Simulation summary

1. SrCuTeF [P4/nmm], under uniaxial strain of +1.2% in the [100] direction: r2SCANh computed band gap E_g 2.42 eV